First-principles data

* alpha-quartz SiO$_{2}$ (space group P3$_{2}$21, trigonal), Li interstitial (Li$_\text{i}$), charge +1, C2 symmetry, local vibrational mode: the only one, mostly of atoms other than the defect's Li, in a phonon gap: RPBE at r²SCAN's lattice (remark: its lab check passed, but had no case like this) wave number within the harmonic approximation 944 cm-1